The (110) surface plane of RhZnSb (rhodium zinc antimonide) [F-43m, cubic] (12.8 Å thick) was studied in r2SCAN+D3(BJ), where its WF equals 4.60 eV.
Within SevenNet-0 (machine-learned potential), the point defect Cu_Rh in NbRhCo2 intermetallic [P4/mmm, tetragonal] (1 out of 8) is found to have a substitutional energy of 0.88 eV.
The neutral point defect Cl_i in CsCaMnCl6 (cesium calcium manganese chloride) [C2, monoclinic] (27-atom supercell) was studied in HISS (remark: doubtful), where its computed maximum bandgap in the neighbourhood of the Fermi energy equals 1.791 eV.
Within r2SCAN+SOC, Ti2MoGe2Si4 [C222] is found to have a near-Fermi-level density of states (DOS, window half-width ≈ 0.2 eV) of 0.283 states/eV per atom.
The neutral point defect Va_Cu in CuCoNiS4 (copper cobalt nickel sulfide) [Imma, orthorhombic] (28-atom supercell) was studied in r²SCAN, where its mean radial shift ⟨Δr⟩ of the defect's first neighbours (negative if inward) equals 0.019 Å and its maximum atomic displacement in the host lattice equals 0.033 Å.
MgGaAlO4 [C2/m] was studied in r²SCAN, where its unit cell dimension a equals 9.336 Å, its unit cell dimension b equals 2.825 Å and its c lattice constant equals 9.496 Å.
Within HSE, the point defect Ge_Al (next to 4 As) in Ga2Al4As5Sb [R3, rhombohedral] (1 out of 16) is found to have a computed maximum bandgap in the neighbourhood of the Fermi energy of 0.775 eV and a computed ε(lowest unoccupied) − ε(highest occupied) of 0.000 eV.
Ca3PClIBr [Pmmm, orthorhombic] was studied in r²SCAN, where its hole effective mass (harmonic mean over directions) equals 0.421 mₑ, its Voigt–Reuss–Hill shear modulus equals 25.53 GPa, its polycrystalline Young's modulus (Hill) equals 62.76 GPa, its Poisson's ratio νH in the Hill approximation equals 0.229, its longitudinal acoustic velocity (polycrystalline average) equals 4.817 km/s and its transverse sound velocity vt of the polycrystalline aggregate equals 2.855 km/s.
Within r²SCAN, the point defect Sc_Zr (8-fold site) in Zr5Ge4 (zirconium germanide) [P63/mcm, hexagonal] (1 out of 20) is found to have a unit cell dimension a of 8.326 Å, a c lattice constant of 5.722 Å, a mean distance between the dopant and its 8 nearest neighbours of 2.917 Å and a ΔV_atom/V_atom of 0.056 %.
The neutral point defect Va_In (site 1 of 4) in ordered In0.8Al0.2P0.8Sb0.2 [Cm, monoclinic] (30-atom supercell) was studied in SCAN+rVV10 (remark: doubtful: the moment doesn't fit the electron count, so bands are partly filled on this k-mesh), where its net spin magnetisation per cell equals 1.667 μB and its maximum local spin moment equals 0.250 μB.
A (010) film of Y2ScRh3 (about 14 Å thick ({110} on the underlying cubic axes), with Pt for the outermost Rh) was studied in DFT-LDA, where its computed energy band gap equals 0.00 eV.
The neutral point defect Va_Sn (next to 3 Ge and 1 Si) in Sn2GeSi9 [P3m1, trigonal] (48-atom supercell) was studied in HISS, where its near-Fermi-level density of states (DOS, window half-width ≈ 0.4 eV) equals 0.141 states/eV per atom.
Within GGA-PBEsol, the (001) surface plane of K2IrCl2Br4 [C2/m, monoclinic] (17.5 Å thick) is found to have a specific surface energy of 0.09 J/m^2.
The neutral point defect Va_Co (next to 12 Co) in TaCo7 intermetallic [Fm-3m, cubic] (32-atom supercell) was studied in GGA-PBEsol (remark: doubtful), where its net spin magnetisation per cell equals 34.2 μB.
Nb2PtRh5 intermetallic [Fmm2, orthorhombic] (pair in the close arrangement) was studied in HSE (remark: doubtful: it includes the strain energy of another functional's geometry), where its energy of the pair relative to the two isolated defects equals 0.166 eV.
Within DFT-LDA, Cs2AgCoI6 (cesium silver cobalt iodide) [P-3m1, trigonal] (remark: doubtful: it includes the strain energy of another functional's geometry) is found to have a formation energy per atom of -0.95 eV per atom.
The neutral point defect Va_Al in Ti2CoAl intermetallic [I4/mmm, tetragonal] (32-atom supercell) was studied in r²SCAN (remark: doubtful: the cells may be in different spin or electronic states, so their differences needn't come from the stated change), where its near-Fermi-level density of states (DOS, window half-width ≈ 0.4 eV) equals 0.790 states/eV per atom, its spin polarisation near the Fermi level equals 4.64 % and its net spin magnetisation per cell equals 9.827 μB.
The point defect Br_I (next to 3 Mg) in Mg2VI6 (magnesium vanadium iodide) [P-1, triclinic] (1 out of 24) was studied in rVV10, where its net spin magnetisation per cell equals 12 μB and its maximum local spin moment equals 2.737 μB.
Within HSEsol, ordered PtSSe0.5Te0.5 [P3m1, trigonal] is found to have a near-Fermi-level density of states (DOS, window half-width ≈ 0.4 eV) of 0.145 states/eV per atom.
Within GGA-PBEsol, Co5Pt4Ni4 intermetallic [I4/m, tetragonal] is found to have a formation energy per atom of -0.06 eV per atom.
The neutral point defect Va_Ta (site 4 of 4) in Ta15Ru intermetallic [Pm-3m, cubic] (32-atom host supercell, Ru-rich regime) was studied in GGA-PBEsol, where its formation energy equals 3.20 eV.
Within DSH, Sr4PSbI2 [P2/m, monoclinic] is found to have a computed energy band gap of 2.14 eV.
ordered Sn0.5Ge0.5Si2C2 [Cm, monoclinic] was studied in PET-MAD-S 1.6 (machine-learned potential), where its Voigt–Reuss–Hill shear modulus equals 120.0 GPa, its polycrystalline Young's modulus (Hill) equals 289.3 GPa, its maximum zone-centre phonon frequency ω_max of the modelled cell equals 823.2 cm⁻¹, its mixing enthalpy with respect to Cm SnGeSi8 and Cm SnGeC8 equals -344.7 meV atom⁻¹, its Poisson's ratio νH in the Hill approximation equals 0.205 and its theoretical Vickers hardness (Hv, empirical model) equals 18.12 GPa.
Within r²SCAN, La2MnReIn10 intermetallic [I4/mmm, tetragonal] is found to have a total magnetic moment per atom of 0.22 μB per atom.